We ran PBEsol on Zr2HfPbSi2O12 (space group C2) and found that its mass per unit volume is 3.643 g cm⁻³, its average distance from each atom to its closest neighbor is 1.773 Å, its unit-cell edge length a is 11.29 Å, its b is 12.82 Å, its unit-cell parameter c is 5.967 Å and its β (conventional cell) is 120.5 °.

We ran PBE on Hf4Te3SO20 (space group Pm) and found that its mass per unit volume is 4.819 g cm⁻³, its average distance from each atom to its closest neighbor is 1.797 Å, its unit-cell edge length a is 7.134 Å, its b is 5.807 Å, its unit-cell parameter c is 12.06 Å and its β (conventional cell) is 92.17 °.